First-principles data

RuSbS (space group P2$_1$/c)
functional: r²SCAN
static k value: 26.8

GaAlW$_2$O$_8$ (space group Cm)
functional: r²SCAN
static k value: 24.8

MgZn$_2$As$_2$ (space group P$\bar{3}$m1)
functional: HSE
static k value: 29.4

zircon-type scandium orthovanadate
functional: r²SCAN
static k value: 17.6